DFT results

mBEEF gives Zr2V3IrGa2 (Imm2, orthorhombic) (remark: doubtful: it includes the strain energy of another functional's geometry) a ΔE_mix vs. I4/mmm Zr5IrGa2 and I4/mmm V5IrGa2 of 94.53 meV atom⁻¹.
HSEsol predicts that ZrV4IrGa2 (I4/mmm, tetragonal) (remark: doubtful: it includes the strain energy of another functional's geometry) has a ΔE_mix vs. I4/mmm Zr5IrGa2 and I4/mmm V5IrGa2 of 135.6 meV atom⁻¹.